compound  case  theory  remark  result
conversion of adsorbed Mo((CH3)3CN)2(N(CH3)2)2 into Mo(CH3C(CH2)(CH3)N)((CH3)3CN)(N(CH3)2)2 and an H atom, both adsorbed, on molybdenum (321) precovered by 16.2 B atoms per square nanometre  1.67 nm² cell  harmonic transition-state theory on optB88-vdW//rev-vdW-DF2  the same calculation in rev-vdW-DF2 missed its lab check on clean surfaces' barriers; the barrier may be far too high, as the path may not begin at the reactant's lowest pose; may be too fast, as any rise to the separated fragments isn't counted  log10 of the reaction probability per collision from the gas (300 °C) 0.0
H2O* → OH* + H* on Ru(10-15) at a TMM precoverage of 2.2 nm⁻²  1.35 nm² cell, tmm: trimethylenemethane  harmonic transition-state theory on r²SCAN+rVV10//rev-vdW-DF2  the same calculation in rev-vdW-DF2 missed its lab check on clean surfaces' barriers; the layer has a lower arrangement that the search missed; counts from the reactant's rearranged layer; the search may have missed a lower arrangement of the layer; any barrier to entering the layer is left out  log10 of the reaction probability per collision from the gas (300 °C, if the layer doesn't block it) -1.4
surface Si3H8 splitting into SiH3SiH2 and SiH3, all adsorbed, on Ni/Si-terminated NiSi(111) precovered with 8.6 CO per nm²  1.16 nm² cell  harmonic transition-state theory on rev-vdW-DF2  this method missed its lab check on clean surfaces' barriers; the barrier may be too high, as the path starts above the reactants' lowest state; the surface itself rearranges; the layer rearranges into a higher form than its reference, and a lower one may exist  log10 of the reaction probability per collision from the gas (300 °C, if the layer doesn't block it) -31.2
the reaction SiH3CH3* → SiH2CH3* + H* on Si-terminated C54-TiSi2(111) precovered with 10.3 Cl per nm²  1.36 nm² cell  harmonic transition-state theory on r²SCAN+rVV10//rev-vdW-DF2  the same calculation in rev-vdW-DF2 missed its lab check on clean surfaces' barriers; the layer has a lower arrangement that the search missed; the barrier may be too high, as the path starts above the reactants' lowest state; the surface itself rearranges; counts from the reactant's rearranged layer; the top may be too high, as its layer is in a higher form than the reactant's; may include a further rebuilding of the surface  log10 of the reaction probability per collision from the gas (300 °C, if the layer doesn't block it) -15.5
CH3OH* → CH3O* + H* on Ir(111) with 1.9 hfac ligands per nm² preadsorbed  1.61 nm² cell, hfac: hexafluoroacetylacetonate  harmonic transition-state theory on RPBE//rev-vdW-DF2  the barrier may be too high, as the path starts above the reactants' lowest state; any barrier to entering the layer is left out  log10 of the reaction probability per collision from the gas (300 °C, if the layer doesn't block it) -16.1
the reaction SiH3N(CH3)2* → N(CH3)2* + SiH3* on Ru/Si-terminated CsCl-type RuSi(110) precovered with 4.1 N(CH3)2 per nm²  0.97 nm² cell  harmonic transition-state theory on r²SCAN+rVV10//rev-vdW-DF2  the same calculation in rev-vdW-DF2 missed its lab check on clean surfaces' barriers; the saddle has no imaginary mode on a rigid slab; the surface itself rearranges; the layer rearranges into a higher form than its reference, and a lower one may exist; may be too fast, as any rise to the separated fragments isn't counted; further bonds break past the saddle  log10 of the reaction probability per collision from the gas (300 °C, if the layer doesn't block it) -12.8
reaction Rh(C2H4)2(acac)* → Rh(C2H4)(acac)* + C2H4* on Rh(111) precovered with 7.6 CO per nm²  1.57 nm² cell, acac: acetylacetonate  harmonic transition-state theory on rev-vdW-DF2  this method missed its lab check on clean surfaces' barriers; the barrier may be far too high, as the path may not begin at the reactant's lowest pose; a lower path may have been missed; any barrier to entering the layer is left out; no saddle was found on the path; may be too fast, as any rise to the separated fragments isn't counted  log10 of the reaction probability per collision from the gas (300 °C, if the layer doesn't block it) 0.0
decomposition of SiH3CH3* to CH3* + SiH3* on t-WSi2(112) with Si termination and a precoverage of 18.5 W/nm²  1.24 nm² cell  harmonic transition-state theory on optB88-vdW//rev-vdW-DF2  the same calculation in rev-vdW-DF2 missed its lab check on clean surfaces' barriers; the layer is metastable; only an estimate, as no saddle converged; further bonds break past the saddle  log10 of the reaction probability per collision from the gas (300 °C) 0.0
CH3CHCH2(ads) → CH2CHCH2(ads) + H(ads) on Ni-terminated δ-Ni2Si(100) (axes b < a < c), Si-precovered at 13.4 nm⁻²  1.05 nm² cell  harmonic transition-state theory on optB88-vdW//rev-vdW-DF2  the same calculation in rev-vdW-DF2 missed its lab check on clean surfaces' barriers; the barrier may be too high, as the path starts above the reactants' lowest state; the surface itself rearranges  log10 of the reaction probability per collision from the gas (300 °C) -1.4
the reaction Cu(P(CH3)3)(Cp)* → Cu(cyclo[CCHCHCHCH])(P(CH3)3)* + H* on Al-terminated θ-CuAl2(001) precovered with 21.9 Cu per nm²  1.83 nm² cell  harmonic transition-state theory on optB88-vdW//rev-vdW-DF2  the same calculation in rev-vdW-DF2 missed its lab check on clean surfaces' barriers; the layer has a lower arrangement that the search missed; the surface itself rearranges; the layer is metastable; may be too fast, as any rise to the separated fragments isn't counted  log10 of the reaction probability per collision from the gas (300 °C) 0.0
reaction SiH3CH3* → SiH2CH3* + H* on Si-terminated PtSi(011) (axes b < a < c) precovered with 5.1 F per nm²  1.58 nm² cell  harmonic transition-state theory on optB88-vdW//rev-vdW-DF2  the same calculation in rev-vdW-DF2 missed its lab check on clean surfaces' barriers; any barrier to entering the layer is left out  log10 of the reaction probability per collision from the gas (300 °C, if the layer doesn't block it) -3.7
SiCl4* → SiCl3* + Cl* on I-precovered, Si-terminated Mo3Si(110) (5.9 I/nm²)  1.35 nm² cell  harmonic transition-state theory on RPBE//rev-vdW-DF2  the layer rearranges into a higher form than its reference, and a lower one may exist; DFT didn't follow the whole path; may be too fast, as any rise to the separated fragments isn't counted  log10 of the reaction probability per collision from the gas (300 °C, if the layer doesn't block it) -41.7
reaction AlH3(N(CH3)3)* → AlH2(N(CH3)3)* + H* on Al/Ir-terminated IrAl(110) precovered with 15.6 Ir per nm²  1.02 nm² cell  harmonic transition-state theory on RPBE//rev-vdW-DF2  may be too fast, as any rise to the separated fragments isn't counted  log10 of the reaction probability per collision from the gas (300 °C) 0.0
the reaction Al(CH3)3* → Al(CH3)2* + CH3* on Al-terminated γ-TiAl(110) precovered with 17.5 F per nm²  1.37 nm² cell  harmonic transition-state theory on RPBE//rev-vdW-DF2  the layer has a lower arrangement that the search missed; the barrier may be too high, as the path starts above the reactants' lowest state; the surface itself rearranges; the search may have missed a lower arrangement of the layer; may include a further rebuilding of the surface; any barrier to entering the layer is left out  log10 of the reaction probability per collision from the gas (300 °C, if the layer doesn't block it) -11.8
reaction Ni(EtCp)2* → Ni(EtCp)* + (EtCp)* on Al/Ni-terminated NiAl(110) precovered with 1.8 CH3CH(CH2)CH3 per nm²  1.64 nm² cell  harmonic transition-state theory on RPBE//rev-vdW-DF2  DFT didn't follow the whole path; may be too fast, as any rise to the separated fragments isn't counted  log10 of the reaction probability per collision from the gas (300 °C, if the layer doesn't block it) -21.2
SiHCl3(ads) → SiCl3(ads) + H(ads) on Si-terminated CoSi2(111), acac-precovered at 3.4 nm⁻²  1.49 nm² cell, acac: acetylacetonate  harmonic transition-state theory on r²SCAN+rVV10//rev-vdW-DF2  the same calculation in rev-vdW-DF2 missed its lab check on clean surfaces' barriers; the layer has a lower arrangement that the search missed; counts from the reactant's rearranged layer; the barrier may be too low, as DFT didn't follow the whole path; a lower path may have been missed; may be too fast, as any rise to the separated fragments isn't counted  log10 of the reaction probability per collision from the gas (300 °C, if the layer doesn't block it) -20.6
Cl loss from adsorbed RhCl(CO)2 to give Rh(CO)2* and Cl* on the Al/Rh termination of RhAl(110) in the presence of preadsorbed Rh (15.8 atoms nm⁻²)  1.01 nm² cell  harmonic transition-state theory on rev-vdW-DF2  this method missed its lab check on clean surfaces' barriers; may be too fast, as any rise to the separated fragments isn't counted  log10 of the reaction probability per collision from the gas (300 °C) 0.0
elementary step Si3H8* → SiH3SiH2SiH2* + H* on the Co/Si-terminated CoSi(100) surface precovered by 0.6 iPr-dad nm⁻²  1.56 nm² cell, iPr-dad: 1,4-diisopropyl-1,4-diazabutadiene  harmonic transition-state theory on rev-vdW-DF2  this method missed its lab check on clean surfaces' barriers  log10 of the reaction probability per collision from the gas (300 °C, if the layer doesn't block it) 0.0
reaction RhF6* → RhF5* + F* on Si-terminated MnP-type RhSi(011) (axes b < a < c) precovered with 7.6 CH3 per nm²  1.58 nm² cell  harmonic transition-state theory on RPBE//rev-vdW-DF2  the layer rearranges into a higher form than its reference, and a lower one may exist; the search may have missed a lower arrangement of the layer; any barrier to entering the layer is left out; may be too fast, as any rise to the separated fragments isn't counted  log10 of the reaction probability per collision from the gas (300 °C, if the layer doesn't block it) 0.0
reaction Sc(MeCp)3* → Sc(cyclo[C(CH2)CHCHCHCH])(MeCp)2* + H* on Al/Sc-terminated Al3Sc(111) precovered with 3.4 C2H5 per nm²  2.03 nm² cell  harmonic transition-state theory on RPBE//rev-vdW-DF2  the surface itself rearranges; the layer rearranges into a higher form than its reference, and a lower one may exist; any barrier to entering the layer is left out; may be too fast, as any rise to the separated fragments isn't counted  log10 of the reaction probability per collision from the gas (300 °C, if the layer doesn't block it) -31.3
the reaction Ru(C6H6)(chd)* → Ru(cyclo[CCHCHCHCHCH])(chd)* + H* on Al-terminated RuAl(100) precovered with 14.9 Al per nm²  1.61 nm² cell, chd: 1,3-cyclohexadiene  harmonic transition-state theory on RPBE//rev-vdW-DF2  the layer is metastable; may be too fast, as any rise to the separated fragments isn't counted  log10 of the reaction probability per collision from the gas (300 °C) -18.0
reaction EtCpH* → (EtCp)* + H* on Si-terminated NiSi2(111) precovered with 13.0 Si per nm²  1.15 nm² cell, EtCpH: 1-ethylcyclopentadiene  harmonic transition-state theory on optB88-vdW//rev-vdW-DF2  the same calculation in rev-vdW-DF2 missed its lab check on clean surfaces' barriers; the barrier may be too high, as the path starts above the reactants' lowest state; the surface itself rearranges  log10 of the reaction probability per collision from the gas (300 °C) -0.5
reaction AlH(CH3)2* → AlH(CH3)* + CH3* on Al-terminated Al3Ta(110) precovered with 8.6 CH3 per nm²  1.4 nm² cell  harmonic transition-state theory on RPBE//rev-vdW-DF2  the layer has a lower arrangement that the search missed; the surface itself rearranges; the layer rearranges into a higher form than its reference, and a lower one may exist; any barrier to entering the layer is left out; only an estimate, as no saddle converged; may be too fast, as any rise to the separated fragments isn't counted; a reactant or product has no intact minimum  log10 of the reaction probability per collision from the gas (300 °C, if the layer doesn't block it) -23.4